Computed values

formula; space group; system; theory; volume per atom [Å^3/atom]
Ti16Sn3TeO40; P1, triclinic; -; r2SCANh; 11
Os3Ir; P63/mmc, hexagonal; -; r2SCAN; 14
Mn9Pd10Ge8; Cm, monoclinic; -; r2SCAN; 15
Pb3Ti2W2O13; Fmm2, orthorhombic; -; r2SCAN+rVV10; 12
Ta6PdTe; Cmcm, orthorhombic; -; r2SCAN; 19
TaAsO5; C2; -; r2SCAN; 15
Fe7Si3O10(OH)8; P1, triclinic; -; r2SCAN+U+rVV10; 10
Ta5S; P4/nmm, tetragonal; -; r2SCAN+rVV10; 17
Ti3Ir2AlB4; P63/mmc, hexagonal; -; r2SCAN; 11
Sc9Sn2N8; R-3m, rhombohedral; non-spin-polarized; r2SCAN+rVV10; 14
Cs2CdHfS4; Fddd, orthorhombic; -; r2SCAN+rVV10; 33
ZrTcC2; Pnma; -; PBE0; 11
Ta7WSi16; P3121; -; PBEsol; 14
Ca2Bi3SbO12; P312, trigonal; -; HSEsol; 14
ScSbO4; I41md; -; r2SCAN; 12
Mg13Mn14O42; R-3; -; r2SCAN+U; 10
CsRu3O6; P21/m, monoclinic; -; r2SCAN+U; 17
Sc17HfZr7Al15C32; Cm, monoclinic; -; r2SCAN; 12
GeSeS; C2/c; -; r2SCAN+D4; 26
CuBSe2; Pna21, orthorhombic; -; HSE06+D3; 16
CuTiVO6; P21, monoclinic; -; r2SCAN; 10
ScPdSn; F-43m; -; PBEsol; 21
Ca3MgRu2Si2; P4/nmm, tetragonal; -; r2SCAN+rVV10; 23
Pd2Te3; R-3m, rhombohedral; -; r2SCAN+rVV10; 24
ScV2C2; R-3m; -; r2SCAN; 12
Ca8Ni15SiO24(O2)7(OH); Pm, monoclinic; -; r2SCAN+U; 13
Ga3RhO6; R-3, rhombohedral; -; r2SCAN; 10
IrSiP; Pmn21; -; r2SCAN; 15
Cu6PtO8; C2/m, monoclinic; -; HSE06; 12
AsP2; Cmc21, orthorhombic; -; r2SCAN; 25
Sc2Cd3Sn3; P63/mcm, hexagonal; -; r2SCAN; 24
CsNi12AlTi2O18; C2/m, monoclinic; -; r2SCAN+U; 11